[r2SCAN+rVV10] Na3LaO3 [Pm-3m]: density = 3.72 g/cm³, energy above competing phases = 32 meV/atom, cohesive energy = 4.54 eV/atom
[r²SCAN] monoclinic N6Sc8Zr [No. 12]: density = 4.21 g/cm³, energy above competing phases = 56 meV/atom, cohesive energy = 6.15 eV/atom, states at Fermi level = 0.48 per eV per atom